First-principles data

PET-OMat-S (machine-learned potential) run on Nb2Sn2Te5SSe2 (Cm) (remark: doubtful: it includes the strain energy of another functional's geometry) finished: mixing energy relative to NbSnS3Se and NbSnTe3Se in the Pm structure = 11.85 meV per atom